## reconstructed amorphous InGaZnO4 with OH, then OH replaced by Br at 0.9 per nm², recoil ejection of Br from the surface, kick along the outward normal to the Br atom, which has 1 Br-In bond to the surface and is outermost, 1.16 nm² cell at 0 K, one trajectory after a recoil of 4.526 eV
r²SCAN molecular dynamics results
remark: a learned potential made the glass
local magnetic moment in the atomic spheres of the Br at 16.3 fs: 0.00 μ_B
local magnetic moment in the atomic spheres of the Br at 32.8 fs: 0.00 μ_B
local magnetic moment in the atomic spheres of the Br at 52.3 fs: 0.00 μ_B
local magnetic moment in the atomic spheres of the Br at 73.3 fs: 0.00 μ_B
local magnetic moment in the atomic spheres of the Br at 97.3 fs: 0.00 μ_B
local magnetic moment in the atomic spheres of the Br at 122.8 fs: 0.00 μ_B

## reconstructed bare monoclinic HfO2(001) with 2.8 nm⁻² of O sites then each taken by 2 Br, recoil ejection of Br from the surface, kick along the outward normal to the Br atom, which has 1 Br-Hf bond to the surface and is outermost, 1.06 nm² cell at 0 K, one trajectory after a recoil of 5.589 eV
r²SCAN molecular dynamics results
remark: the fragment may still share charge with the slab where its flight was stopped
local magnetic moment in the atomic spheres of the Br at 15.37 fs: 0.00 μ_B
local magnetic moment in the atomic spheres of the Br at 32.37 fs: 0.00 μ_B
local magnetic moment in the atomic spheres of the Br at 50.37 fs: 0.00 μ_B
local magnetic moment in the atomic spheres of the Br at 71.37 fs: 0.00 μ_B
local magnetic moment in the atomic spheres of the Br at 95.37 fs: 0.00 μ_B
local magnetic moment in the atomic spheres of the Br at 122.37 fs: 0.30 μ_B